Calculated properties

Calculations on CuInSiS4 (No. 82) (biaxially strained by +1% in the (001) plane) with PET-OMat-S+D3(BJ) (machine-learned potential) yield an average volume per atom of 21 Å^3/atom.

Calculations on SnGe3 (No. 166) (+2% strain applied along the [11-20] axis) with DFT-PBEsol yield an average volume per atom of 26 Å^3/atom.

Calculations on Ti3Ir2Ga3 (P-62m) with DFT (r2SCAN) yield an average volume per atom of 16 Å^3/atom.

With DFT-PBEsol, we obtain for Y3Ru2Au (No. 123) an average volume per atom of 20 Å^3/atom.